Crystal & Space group & Case & Theory & Remark & ω$_{max}$(Γ) [1/cm] \\
\hline
Br1 H3 Pb1 & Cmc2$_1$, No. 36 & - & HSE06+D3 & without LO-TO splitting & 1927 \\
Co1 Ga1 Pt1 U2 & Pmc2$_1$, No. 26 & - & PET-OMat-S (machine-learned potential) & without LO-TO splitting & 242 \\
Co2 Si2 V1 & I4/mmm, No. 139 & - & GGA-PBEsol & without LO-TO splitting & 590 \\
Al4 As1 B2 N4 P1 & Cm, No. 8 & - & PET-OMat-S (machine-learned potential) & without LO-TO splitting & 775 \\
Ti6Nb3FeIr2 & Cmmm & - & PET-OMat-S (machine-learned potential) & without LO-TO splitting & 275 \\
Al1 In1 S2 Se1 & Cmc2$_1$, No. 36 & - & MACE-MPA-0+D3(BJ) (machine-learned potential) & without LO-TO splitting & 460 \\
Al4 N1 P1 Sb2 & I$\bar{4}$2m, No. 121 & - & MACE-MPA-0 (machine-learned potential) & without LO-TO splitting & 527 \\
Hf1 Ti2 Zn3 & P4/mmm, No. 123 & - & HSE06 hybrid DFT & without LO-TO splitting & 247 \\
Li6Bi2SC4O16 & Fd-3 & - & MACE-MPA-0 (machine-learned potential) & without LO-TO splitting & 1371 \\
C$_{16}$H$_{10}$ZnN$_4$O$_2$ & P$\bar{1}$, No. 2 & under 3 GPa & r2SCAN+D3(BJ) & without LO-TO splitting & 3238 \\
Bi1 In2 Te1 & R$\bar{3}$m, No. 166 & - & MACE-MPA-0 (machine-learned potential) & without LO-TO splitting & 100 \\
Mo3 S2 Se6 Sn1 & P$\bar{6}$m2, No. 187 & - & GFN1-xTB (tight binding) & doubtful: it relaxed to a cell whose proportions differ from the given one's by over 8%; without LO-TO splitting & 330 \\
Li1 Mg1 Rb1 Te2 & I$\bar{4}$m2, No. 119 & - & GGA-PBEsol & without LO-TO splitting & 320 \\
CsCl-type TiCu & - & - & EAM (force field) & without LO-TO splitting & 253 \\
Mo2 Se8 Zr1 & P$\bar{3}$m1, No. 164 & - & rVV10 & without LO-TO splitting & 349 \\
Ba1 Co1 Ge2 Pb1 & I4mm, No. 107 & - & HSE06 hybrid DFT & without LO-TO splitting & 218 \\
Fe3 Sn1 U2 & P6$_3$/mmc, No. 194 & - & MACE-MPA-0 (machine-learned potential) & without LO-TO splitting & 229 \\
As2 Li3 Lu1 & P$\bar{3}$m1, No. 164 & - & SevenNet-l3i5 (machine-learned potential) & without LO-TO splitting & 400 \\
Al3 Fe3 Si1 & R$\bar{3}$m, No. 166 & - & PET-OMat-S (machine-learned potential) & without LO-TO splitting & 455 \\
ordered MgSn$_{0.75}$Ge$_{0.25}$Sb$_2$ & P1, No. 1 & - & PET-MAD-S 1.6 (machine-learned potential) & without LO-TO splitting & 266 \\
Cu1 F6 Y1 & R$\bar{3}$m, No. 166 & - & BLYP & doubtful; without LO-TO splitting & 537 \\
Fe1 Si2 V2 & P4/mbm, No. 127 & - & PET-OMat-S (machine-learned potential) & doubtful: it relaxed to a cell whose proportions differ from the given one's by over 8%; without LO-TO splitting & 482 \\
Bi1 Br6 In1 Na2 & R3, No. 146 & - & r2SCAN meta-GGA & without LO-TO splitting & 160 \\
As1 In3 S3 & Cm, No. 8 & - & MACE-MPA-0 (machine-learned potential) & without LO-TO splitting & 327 \\
ordered GaTeCl$_{0.5}$Br$_{0.5}$ & Cm, No. 8 & - & rVV10 & without LO-TO splitting & 348 \\
RbMgBiCl6 & P312 & - & GGA-PBEsol & without LO-TO splitting & 285 \\
Au2 Se1 W1 & R$\bar{3}$m, No. 166 & - & GGA-PBEsol & without LO-TO splitting & 123 \\
MgCu2SiSSe3 & Cm & - & GGA-PBEsol & without LO-TO splitting & 457 \\
Ta2TiSi3C6 & P3m1 & - & GGA-PBEsol & without LO-TO splitting & 770 \\
Cd2Zn3SSe4 & R3m & - & Stillinger-Weber (force field) & without LO-TO splitting & 423 \\
C$_4$H$_3$BrN$_2$ & P2$_1$/c, No. 14 & under 4 GPa & PET-OMat-S+D3(BJ) (machine-learned potential) & without LO-TO splitting & 3154 \\
Ni1 Pt2 Rh3 & P3m1, No. 156 & - & SevenNet-l3i5 (machine-learned potential) & not the ground state; without LO-TO splitting & 283 \\